| crystal | symmetry | system | functional | remark | result |
|---|---|---|---|---|---|
| PtRh2Zr5 | Fmmm | - | r²SCAN | - | density of states N(E) averaged over approximately EF ± 0.4 eV 1.046 states/eV per atom |
| AlIr3V2 | P4/mmm | point defect Zn_{Al}, 1 out of 4 | r²SCAN | - | density of states N(E) averaged over approximately EF ± 0.4 eV 0.760 states/eV per atom |
| NiCo5 | P-62m | (10-10)-oriented surface, 11.1 Å thick film | HSE06 | doubtful: the run may have ended in a false, metastable or unconverged electronic or spin state | electron work function 4.23 eV |
| Ni9TaSb2 | P4/mmm | point defect Ti_{Ta}, 1 out of 4 | PET-OMat-S (machine-learned potential) | - | substitution energy -0.65 eV |
| Sc8C3Se4O | R-3m | - | optB88-vdW | - | density of states N(E) averaged over approximately EF ± 0.4 eV 0.299 states/eV per atom |
| Nb6TaC3N4 | Cm | - | r²SCAN | - | density of states N(E) averaged over approximately EF ± 0.4 eV 0.459 states/eV per atom |
| CuRbO2 | Cmcm | (100)-oriented surface, 9.7 Å thick film | HSE06 | - | ionization energy 4.68 eV |
| CsKSiH6 | F-43m | (110) surface, 11.4 Å film | PBEsol+D3(BJ) | - | conduction band minimum below the vacuum level 1.87 eV |